First-principles data

ZrNiBi (Pmma) by r²SCAN+D3(BJ) → computed energy gap 0.00 eV
Sn2GeS2Se4 (P3m1), neutral point defect H_i, 36-atom host supercell, chemical potentials taken from the elemental phases by r²SCAN+D3(BJ) → ΔE_f -0.08 eV
Ta2Co3Si (P6_3/mmc), point defect Sb_Si, site fraction 1/6 by PBEsol → substitution energy E_sub 2.16 eV
(10-10) Ca3ZnAl3Sn2 surface (P-62m), 18.8 Å slab by PBEsol → E_vac − E_F 3.19 eV